First-principles data

The neutral point defect v$_{N}$ (site 3 of 5) in monoclinic Ga$_6$N$_5$Sb (Pm) (24 atoms/cell) was studied in r2SCAN, where its average DOS within approximately ±0.4 eV of the Fermi level equals 0.145 states/eV per atom.
rhombohedral SrCaNF (R3m) was studied in sX-LDA, where its computed band gap equals 2.29 eV.